Pd₇MnAs₂Te₂ (I4/mmm) was studied in r2SCAN, where its Mn 3d partial density of states at the Fermi level per eV per Mn atom equals 0.18, its Pd 4d partial density of states at the Fermi level per eV per Pd atom equals 0.21, its As 4s partial density of states at the Fermi level per eV per As atom equals 0.034, its As 4p partial density of states at the Fermi level per eV per As atom equals 0.42, its Te 5s partial density of states at the Fermi level per eV per Te atom equals 0.026 and its Te 5p partial density of states at the Fermi level per eV per Te atom equals 0.51.
Within r2SCAN, SnFe₂Sb₂ (C2/c) is found to have a magnetic moment per atom of 0.00 μB per atom.